Computed values

With r2SCAN+rVV10, we obtain for C8H8N2S (P-1) a compression modulus of 12 GPa.

With r2SCAN, we obtain for LaAg2Al4 (Cmmm) a mean atomic volume of 20.0 A^3/atom.

Calculations on Pd3Pt2Cu6 (R-3m) with r2SCAN yield a minimum Cu–Cu interatomic distance of 2.49 angstrom, a distance between the nearest palladium and copper atoms of 2.62 angstrom and a distance between the nearest platinum and copper atoms of 2.65 angstrom.

Calculations on AlSn4Sb5 (R3m) with r2SCAN+rVV10 yield a me* in the ab plane of 0.39 m_e and an effective mass of electrons along the crystallographic c axis of 1.6 m_e.

Calculations on CrFe3Pt12 (P4/mmm) with r2SCAN yield a density of states at the Fermi level with spin-orbit coupling of 0.89 per eV per atom and an E_coh with spin-orbit coupling of 5.23 eV per atom.

With r2SCAN, we obtain for MgAg2In (P6_3/mmc) a Vzz(Mg) of -0.63 ×10²¹ V/m², an EFG asymmetry parameter η at the Mg site of 0.00, an absolute value of eQV_zz/h at the magnesium nucleus of 3.02 MHz, a highest nuclear quadrupole resonance frequency of magnesium of 0.907 MHz, a Vzz(Ag) of -2.38 ×10²¹ V/m² and an EFG asymmetry parameter η at the Ag site of 0.00.

Calculations on Y3RhGa3 (C2/m) with r2SCAN yield a width of the hyperbolic region of 0.00 eV and a ⟨ε2^inter⟩ (800–2500 nm) of 33.

With r2SCAN, we obtain for HfV4S8 (P6_3/mmc) a density of states effective mass for electrons of 6.1 m_e, an effective DOS Nc (T = 300 K) of 3.8e+20 per cm³, an energy distance to the next-lowest conduction band with the same spin orientation of 0.00 eV, a hole effective mass mp* of 2.4 m_e, a valence band DOS mass of 2.4 m_e and a Nv at 300 K of 9.4e+19 per cm³.

With r2SCAN, we obtain for Cr2As (P-62m) a per-atom electron population of the occupied Cr(3d) states of 5.1, an EF-referenced center of mass of the occupied Cr 3d partial DOS of -2.04 eV, a per-atom electron population of the occupied As(4s) states of 1.5, an EF-referenced center of mass of the occupied As 4s partial DOS of -12.18 eV, a per-atom electron population of the occupied As(4p) states of 4.0 and an EF-referenced center of mass of the occupied As 4p partial DOS of -4.38 eV.

Calculations on Zr2NbRu5B2 (P4/mbm) with r2SCAN yield a per-atom electron population of the occupied B(2p) states of 2.4 and an EF-referenced center of mass of the occupied B 2p partial DOS of -4.05 eV.

Calculations on CaYAuSe3 (Pnma) with r2SCAN yield a per-atom electron population of the occupied Y(4d) states of 1.9, a per-atom electron population of the occupied Au(5d) states of 9.7, an occupied Au 5d band centre relative to the VBM of -4.15 eV, a per-atom electron population of the occupied Se(4p) states of 4.9 and an occupied Se 4p band centre relative to the VBM of -2.79 eV.

With r2SCAN, we obtain for Cr2Ni3Rh3 (Pmmm) a Vzz(Cr) of -1.07 ×10²¹ V/m², an EFG asymmetry parameter η at the Cr site of 0.73, an absolute value of eQV_zz/h at the chromium nucleus of 3.89 MHz and a highest nuclear quadrupole resonance frequency of chromium of 2.11 MHz.

Calculations on PbCr3S5 (C2/m) with r2SCAN yield a ρλ figure of merit along the worst transport axis of 271 ×10⁻¹⁶ Ω m² and a degree of spin polarization of the current of -15 %.

Calculations on C17H16ClCuN3O2 (P2_1) with r2SCAN+rVV10 yield a mean N Bader volume of 11.8 Å3, a mean H Bader volume of 5.9 Å3, a mean Cu Bader volume of 10.9 Å3, a mean C Bader volume of 9.7 Å3, a mean O Bader volume of 15.6 Å3 and a mean Cl Bader volume of 35.2 Å3.

Calculations on SrLaZn4 (Imm2) with r2SCAN yield an absolute value of eQV_zz/h at the lanthanum nucleus of 30.6 MHz and a highest nuclear quadrupole resonance frequency of lanthanum of 5.95 MHz.

With r2SCAN+rVV10, we obtain for Li3Ba2CdBi4 (P-4m2) a density of states at the Fermi level with spin-orbit coupling of 0.10 per eV per atom.

With r2SCAN, we obtain for Sr3AgO4 (P4/mmm) a plasma frequency ωp of 2.05 eV, an rms band velocity at the Fermi level of 5.01 ×10⁵ m/s, a product of electrical resistivity ρ and carrier mean free path λ of 59.9 ×10⁻¹⁶ Ω m², a minimum plasma frequency of 0.05 eV, a maximum plasma energy ħω_p of 2.51 eV and a resistivity scaling figure of merit ρλ for the best axis of 40.0 ×10⁻¹⁶ Ω m².

Calculations on SrZnAsF (P4/nmm) with r2SCAN yield an energy spacing of the two uppermost valence bands of 0.00 eV.

Calculations on CePdSb (P6_3/mmc) with r2SCAN yield a mean net atomic charge of Ce from Bader analysis of 1.59 e, a mean net atomic charge of Pd from Bader analysis of -0.83 e and a mean net atomic charge of Sb from Bader analysis of -0.76 e.

With r2SCAN, we obtain for Y2Nb4Ga3C3 (C2/c) an Y 4d contribution to N(EF) in states per eV per Y atom of 0.60, a Nb 4d contribution to N(EF) in states per eV per Nb atom of 0.73, a Ga 4s contribution to N(EF) in states per eV per Ga atom of 0.037, a Ga 4p contribution to N(EF) in states per eV per Ga atom of 0.18 and a C 2p contribution to N(EF) in states per eV per C atom of 0.083.

Calculations on MgV2O4 (Pbcm) with r2SCAN+U yield a density of states effective mass for electrons of 5.7 m_e, an effective DOS Nc (T = 300 K) of 3.4e+20 per cm³, an energy distance to the next-lowest conduction band with the same spin orientation of 0.00 eV, a hole effective mass mp* of 13 m_e, a valence band DOS mass of 17 m_e and a Nv at 300 K of 1.8e+21 per cm³.

Calculations on Zr6ON (R-3) with r2SCAN yield a second-order elastic constant C15 of -1.3 GPa.

Calculations on Cu2Si (Immm) with r2SCAN yield an imaginary part of the dielectric constant due to interband transitions at 0.5 eV of 82, an imaginary part of the dielectric constant due to interband transitions at 0.75 eV of 69, an imaginary part of the dielectric constant due to interband transitions at 1 eV of 49, an imaginary part of the dielectric constant due to interband transitions at 1.25 eV of 30, an imaginary part of the dielectric constant due to interband transitions at 1.5 eV of 19 and an imaginary part of the dielectric constant due to interband transitions at 2 eV of 14.

With r2SCAN, we obtain for Y2InSi (P2_1/m) an ε′(633 nm) of 5.4 and an absorptive part ε2 of the complex permittivity for 633 nm light of 12.